r2SCAN+rVV10 run on OH/H-terminated Si0.5Ge0.5(100), OH on the dimer Si and H on the dimer Ge, alternating sides along the row, reaction O-H* + InMe3 → O-InMe2* + CH4 (first ligand exchange), 1.22 nm² surface cell (remark: one random arrangement of the alloy) finished: d(H–C) at the TS (bond formed) = 1.47 Å, d(In–O) at the TS (bond formed) = 2.24 Å, transition-state interatomic distance of the O–H bond broken in the reaction = 1.18 Å, transition-state interatomic distance of the In–C bond broken in the reaction = 2.44 Å, lower-bound estimate of the transition structure's imaginary frequency = 1122 1/cm
ωB97M-V//ωB97X-D3(BJ) run on gaseous MoO(HCOO)Cl2 finished: GS spin multiplicity = 2